DFT results

When tetragonal Nb2Fe intermetallic (space group I4/mcm) is calculated with MEAM (force field), the min. optical phonon freq. at Γ (imag. as negative) is 105.4 cm^-1. We ran PET-MAD-S 1.6 (machine-learned potential) on trigonal LaAu2ZnGa2 intermetallic (space group P-3m1) and found that its min. optical phonon freq. at Γ (imag. as negative) is 39.88 cm^-1. When orthorhombic nickel germanide (Ni3Ge2) (space group Pmma) is calculated with PBEsol, the min. optical phonon freq. at Γ (imag. as negative) is 61.83 cm^-1. When Au4Ag3 (space group Immm) is calculated with EAM (force field), the min. optical phonon freq. at Γ (imag. as negative) is 34.30 cm^-1. When Nb4CrN5 (space group I4/m) is calculated with PBEsol, the min. optical phonon freq. at Γ (imag. as negative) is 100.2 cm^-1. We ran MACE-MPA-0 (machine-learned potential) on Sc6RuCo (space group I4/mmm) and found that its min. optical phonon freq. at Γ (imag. as negative) is 101.3 cm^-1. We ran PBEsol on orthorhombic strontium copper cobalt fluoride (SrCuCo2F8) (space group Cmmm) and found that its min. optical phonon freq. at Γ (imag. as negative) is 20.02 cm^-1. We ran PBEsol on tetragonal CaY5Ru4 intermetallic (space group P4/mmm) and found that its min. optical phonon freq. at Γ (imag. as negative) is 31.78 cm^-1. When monoclinic ruthenium indium oxide (RuInO4) (space group P2/c) is calculated with PBEsol (remark: not the ground state; doubtful), the min. optical phonon freq. at Γ (imag. as negative) is 118.3 cm^-1. When tetragonal TaAu2Cu intermetallic (space group P4/mmm) is calculated with PBEsol, the min. optical phonon freq. at Γ (imag. as negative) is 86.07 cm^-1. When BaYPd2Ga2 (space group P-3m1) is calculated with PET-MAD-S 1.6 (machine-learned potential), the min. optical phonon freq. at Γ (imag. as negative) is 55.32 cm^-1. When tetragonal cesium rubidium calcium chloride (CsRbCaCl4) (space group I4mm) is calculated with PET-MAD-S 1.6 (machine-learned potential), the min. optical phonon freq. at Γ (imag. as negative) is 26.99 cm^-1.